When an In atom (neighbours O at 2.06, 2.12 and 2.12 Å; nearest metal Zn at 3.10 Å; 1.82 Å from the defect) with the most spin in its sphere at an O vacancy (charge +1; the missing O was bonded to 1 In, 1 Ga and 1 Zn; nearest metals In at 1.8 Å, Zn at 2.0 Å, Ga at 2.8 Å, In at 3.6 Å and Zn at 4.0 Å) in low-density a-InGaZnO$_{4}$ (ρ = 4.75 g/cm³) is calculated with LAK on r2SCAN geometries (remark: a learned potential made the glass; this form is never the stable one in HSE06), the s-projected atomic spin population (PAW sphere) is 0.137 electrons, the spin-up minus spin-down p occupancy of the atom's PAW sphere is 0.108 electrons and the d contribution to the atomic spin moment inside the PAW sphere is -0.003 electrons.